With HSE06, we obtain for K3H3BrCl2I3 in P1 (remark: doubtful: it includes the strain energy of another functional's geometry) an E_mix (ref. KHClI and KHBrI, both Pm) of 0.075 meV/atom.